## a-InGaZnO<sub>4</sub> cooled at a rate of 270 × 10¹² K/s, O atom (neighbours In at 2.02 Å (which has 5 O), In at 2.16 Å (5 O), In at 2.25 Å (5 O); 2.64 Å from the defect) at an O vacancy (charge +1; the missing O was bonded to 3 In and 1 Ga; nearest metals In at 2.1 Å, In at 2.3 Å, Ga at 2.7 Å, In at 2.8 Å and In at 3.6 Å)
LAK on r2SCAN geometries results
remark: not checked against measurements; a learned potential made the glass; it may ionize in a larger cell; this form is never the stable one in HSE06
isotropic ¹⁷O hyperfine coupling: -89.0 MHz
principal ¹⁷O hyperfine value (smallest in size): -77.0 MHz
principal ¹⁷O hyperfine value (middle in size): -78.0 MHz
principal ¹⁷O hyperfine value (largest in size): -110 MHz